Simulation summary

r²SCAN run on HfWN3 (hafnium tungsten nitride) in Cmcm finished: density of states at the Fermi energy = 0.25 per eV per atom
r²SCAN run on SrPdGe (strontium palladium germanide) in Pnma finished: density of states at the Fermi energy = 0.545 per eV per atom